formula & system & functional & remark & result \\
\hline
reaction Mo(Cp)* → Mo* + (Cp)* on Si-terminated hexagonal MoSi2(10-11) & - & harmonic transition-state theory on optB88-vdW//rev-vdW-DF2 & the same calculation in rev-vdW-DF2 missed its lab check on barriers; only an estimate, as no saddle converged & log10 of the rate constant of the forward reaction in s⁻¹ at 200 °C -13.2; log10 of the rate constant of the forward reaction in s⁻¹ at 300 °C -8.6; log10 of the rate constant of the forward reaction in s⁻¹ at 400 °C -5.4; log10 of the reverse reaction rate per site in s⁻¹ at unit coverages and 300 °C 9.0 \\
the reaction Hf(NH2)I* + H* → Hf(NH2)* + HI* on Hf/N-terminated HfN(100) & - & harmonic transition-state theory on r2SCAN+rVV10//rev-vdW-DF2 & the same calculation in rev-vdW-DF2 missed its lab check on barriers; the program warned about an electronic state; close to its periodic image, so may depend on the cell's size; freeing the products takes more than this barrier; probably too high; only an estimate, as no saddle converged; a reactant or product has no intact minimum & log₁₀(k$_{1}$/s⁻¹), forward step, per site with θ = 1 for each adsorbed reactant, T = 200 °C -17.6; log₁₀(k$_{1}$/s⁻¹), forward step, per site with θ = 1 for each adsorbed reactant, T = 300 °C -12.1; log₁₀(k$_{1}$/s⁻¹), forward step, per site with θ = 1 for each adsorbed reactant, T = 400 °C -8.2 \\
splitting of surface-bound AlH$_{2}$(acac) into AlH$_{2}$* and acac* at Ir(111) & acac: acetylacetonate & harmonic transition-state theory on optB88-vdW//rev-vdW-DF2 & the same calculation in rev-vdW-DF2 missed its lab check on barriers; a bond is so stretched that an adsorbate may be little more than its pieces; the path may rise further; the barrier may be far too high, as the path may not begin at the reactant's lowest pose; only an estimate, as no saddle converged & log10 of the rate constant of the forward reaction in s⁻¹ at 200 °C -25.0; log10 of the rate constant of the forward reaction in s⁻¹ at 300 °C -18.6; log10 of the rate constant of the forward reaction in s⁻¹ at 400 °C -14.2; log10 of the reverse reaction rate per site in s⁻¹ at unit coverages and 300 °C -4.0 \\
reaction AlH(acac)* → Al(acac)* + H* on Cu(111) & acac: acetylacetonate & harmonic transition-state theory on optB88-vdW//rev-vdW-DF2 & the same calculation in rev-vdW-DF2 missed its lab check on barriers & log10 of the rate constant of the forward reaction in s⁻¹ at 200 °C 10.4; log10 of the rate constant of the forward reaction in s⁻¹ at 300 °C 10.9; log10 of the rate constant of the forward reaction in s⁻¹ at 400 °C 11.2; log10 of the reverse reaction rate per site in s⁻¹ at unit coverages and 300 °C 10.8 \\
Ru(C$_{2}$H$_{5}$)(CO)$_{2}$(ads) → Ru(C$_{2}$H$_{5}$)(CO)(ads) + CO(ads) on Ru(0001) & - & harmonic transition-state theory on rev-vdW-DF2 & this method missed its lab check on barriers & log10 of the rate constant of the forward reaction in s⁻¹ at 200 °C 10.8; log10 of the rate constant of the forward reaction in s⁻¹ at 300 °C 11.1; log10 of the rate constant of the forward reaction in s⁻¹ at 400 °C 11.3; log10 of the reverse reaction rate per site in s⁻¹ at unit coverages and 300 °C 10.0 \\
surface reaction CH$_{3}$NC(CH$_{3}$)NCH* + O* ⟶ CH$_{3}$NC(CH$_{3}$)NC* + OH* on the Ni(111) slab & - & harmonic transition-state theory on RPBE//rev-vdW-DF2 & - & log₁₀(k$_{1}$/s⁻¹), forward step, per site with θ = 1 for each adsorbed reactant, T = 200 °C -0.1; log₁₀(k$_{1}$/s⁻¹), forward step, per site with θ = 1 for each adsorbed reactant, T = 300 °C 2.3; log₁₀(k$_{1}$/s⁻¹), forward step, per site with θ = 1 for each adsorbed reactant, T = 400 °C 3.9; log10 of the reverse reaction rate per site in s⁻¹ at unit coverages and 300 °C -1.2 \\
CH$_{2}$NH(ads) → CH$_{2}$(ads) + NH(ads) on Pt(111) & - & harmonic transition-state theory on rev-vdW-DF2 & this method missed its lab check on barriers & log10 of the rate constant of the forward reaction in s⁻¹ at 200 °C -4.4; log10 of the rate constant of the forward reaction in s⁻¹ at 300 °C -1.2; log10 of the rate constant of the forward reaction in s⁻¹ at 400 °C 1.0; log10 of the reverse reaction rate per site in s⁻¹ at unit coverages and 300 °C -1.3; log10 of the reaction probability per incident gas molecule at 300 °C -6.3 \\
the reaction HCHO* → HCO* + H* on Al-terminated γ-TiAl(110) & - & harmonic transition-state theory on optB88-vdW//rev-vdW-DF2 & the same calculation in rev-vdW-DF2 missed its lab check on barriers & log10 of the rate constant of the forward reaction in s⁻¹ at 200 °C 5.5; log10 of the rate constant of the forward reaction in s⁻¹ at 300 °C 6.9; log10 of the rate constant of the forward reaction in s⁻¹ at 400 °C 7.8; log10 of the reverse reaction rate per site in s⁻¹ at unit coverages and 300 °C 6.1; log10 of the reaction probability per incident gas molecule at 300 °C 0.0 \\
the reaction Pt(CH3)(cod)* → Pt(CH3)* + cod* on Si-terminated PtSi(011) (axes b < a < c) & cod: 1,5-cyclooctadiene & harmonic transition-state theory on r2SCAN+rVV10//rev-vdW-DF2 & the same calculation in rev-vdW-DF2 missed its lab check on barriers; a much lower path may exist; DFT didn't follow the whole path & log10 of the rate constant of the forward reaction in s⁻¹ at 200 °C -2.0; log10 of the rate constant of the forward reaction in s⁻¹ at 300 °C 1.0; log10 of the rate constant of the forward reaction in s⁻¹ at 400 °C 3.0; log10 of the reverse reaction rate per site in s⁻¹ at unit coverages and 300 °C -4.1 \\
surface reaction Al(acac)I(ads) → Al(acac)(ads) + I(ads) on IrAl(110) (Al/Ir-terminated) & acac: acetylacetonate & harmonic transition-state theory on RPBE//rev-vdW-DF2 & DFT didn't follow the whole path & log10 of the rate constant of the forward reaction in s⁻¹ at 200 °C 13.0; log10 of the rate constant of the forward reaction in s⁻¹ at 300 °C 13.1; log10 of the rate constant of the forward reaction in s⁻¹ at 400 °C 13.1; log10 of the reverse reaction rate per site in s⁻¹ at unit coverages and 300 °C 1.1 \\
surface reaction MoO$_{2}$(C$_{2}$H$_{5}$)F* + H* ⟶ MoO$_{2}$F* + C$_{2}$H$_{6}$* on the Mo(110) slab & - & harmonic transition-state theory on r2SCAN+rVV10//rev-vdW-DF2 & the same calculation in rev-vdW-DF2 missed its lab check on barriers; the saddle is only one stage's, and another may be higher; DFT didn't follow the whole path & log₁₀(k$_{1}$/s⁻¹), forward step, per site with θ = 1 for each adsorbed reactant, T = 200 °C 4.7; log₁₀(k$_{1}$/s⁻¹), forward step, per site with θ = 1 for each adsorbed reactant, T = 300 °C 6.3; log₁₀(k$_{1}$/s⁻¹), forward step, per site with θ = 1 for each adsorbed reactant, T = 400 °C 7.4; log10 of the reverse reaction rate per site in s⁻¹ at unit coverages and 300 °C 8.0 \\
splitting of chemisorbed PF$_{2}$ into adsorbed PF and a fluorine adatom on Al-terminated RuAl(100) & - & harmonic transition-state theory on r2SCAN+rVV10//rev-vdW-DF2 & the same calculation in rev-vdW-DF2 missed its lab check on barriers; further bonds break past the saddle & log10 of the rate constant of the forward reaction in s⁻¹ at 200 °C 10.4; log10 of the rate constant of the forward reaction in s⁻¹ at 300 °C 10.7; log10 of the rate constant of the forward reaction in s⁻¹ at 400 °C 11.0; log10 of the reverse reaction rate per site in s⁻¹ at unit coverages and 300 °C -3.0 \\
SiClI$_{2}$* ⟶ SiClI* + I* at the Si-terminated (011) facet of IrSi (lattice constants b < a < c) & - & harmonic transition-state theory on r2SCAN+rVV10//rev-vdW-DF2 & the same calculation in rev-vdW-DF2 missed its lab check on barriers & log10 of the rate constant of the forward reaction in s⁻¹ at 200 °C 12.3; log10 of the rate constant of the forward reaction in s⁻¹ at 300 °C 12.3; log10 of the rate constant of the forward reaction in s⁻¹ at 400 °C 12.4; log10 of the reverse reaction rate per site in s⁻¹ at unit coverages and 300 °C 5.1 \\
surface reaction AlH(CH$_{3}$)$_{2}$(ads) + TiCl$_{4}$(ads) → AlH(CH$_{3}$)$_{2}$Cl(ads) + TiCl$_{3}$(ads) on Al-terminated Al$_{3}$Ti(110) & - & harmonic transition-state theory on RPBE//rev-vdW-DF2 & the program warned about an electronic state & log₁₀(k$_{1}$/s⁻¹), forward step, per site with θ = 1 for each adsorbed reactant, T = 200 °C 7.2; log₁₀(k$_{1}$/s⁻¹), forward step, per site with θ = 1 for each adsorbed reactant, T = 300 °C 8.4; log₁₀(k$_{1}$/s⁻¹), forward step, per site with θ = 1 for each adsorbed reactant, T = 400 °C 9.1; log10 of the reverse reaction rate per site in s⁻¹ at unit coverages and 300 °C 10.3 \\
reaction HI* → H* + I* on Mo/N-terminated β-Mo2N(001) & - & harmonic transition-state theory on rev-vdW-DF2 & this method missed its lab check on barriers & log10 of the rate constant of the forward reaction in s⁻¹ at 200 °C 11.8; log10 of the rate constant of the forward reaction in s⁻¹ at 300 °C 12.0; log10 of the rate constant of the forward reaction in s⁻¹ at 400 °C 12.1; log10 of the reverse reaction rate per site in s⁻¹ at unit coverages and 300 °C -8.4; log10 of the reaction probability per incident gas molecule at 300 °C 0.0 \\
SiF$_{2}$CH$_{3}$* → SiFCH$_{3}$* + F* on Co/Si-terminated CoSi(100) & - & harmonic transition-state theory on r2SCAN+rVV10//rev-vdW-DF2 & the same calculation in rev-vdW-DF2 missed its lab check on barriers; no saddle was found on the path; the slab's lower magnetic state isn't used & log10 of the rate constant of the forward reaction in s⁻¹ at 200 °C 8.7; log10 of the rate constant of the forward reaction in s⁻¹ at 300 °C 9.7; log10 of the rate constant of the forward reaction in s⁻¹ at 400 °C 10.4 \\